First-principles data

- bare (110) face of molybdenum, MoO2Cl2 adsorbed on a full inhibitor layer of trimethoxy(phenyl)silane (bound by SiPh(OMe)3 → SiC9H13O3* + ½ H2; 1.3 per nm²), supercell area of 1.54 nm²: r2SCAN+rVV10 minimum interatomic distance between O of the adsorbed molecule and Mo of the substrate surface 2.08 angstrom, minimum distance between molybdenum atoms of the molecule and surface molybdenum atoms 2.63 angstrom, height of the precursor's Mo relative to the undisturbed layer's topmost non-H atom -3.3 angstrom, q_Bader of the adsorbed molecule -2.43 e